{"compound": "HfO2", "space_group": "Pca2_1", "system": "complex of Si on the Hf site and Si on the Hf site, charge -1, spin 1/2, about C1 symmetry, nucleus: Si with 6 O at 1.79 to 1.87 Å, part of the defect, 3.12 Å from the atom with the most spin", "method": "PBEsol on HSE06 geometries", "remark": "this charge is never the stable one; the electron may be partly the host's own", "Voronoi spin population of the atom [electrons]": 0.012}
{"compound": "4H-SiC", "space_group": "P63mc", "system": "Ti on Si's site next to interstitial C, 4H polytype, charge -1, spin 1/2, on the quasi-cubic site of Si, about Cs symmetry, nucleus: Si with 4 C at 1.80 to 1.90 Å, 2.62 Å from the atom with the most spin, mean of 2 alike", "method": "r²SCAN on HSE06 geometries", "Voronoi spin population of the atom [electrons]": 0.047}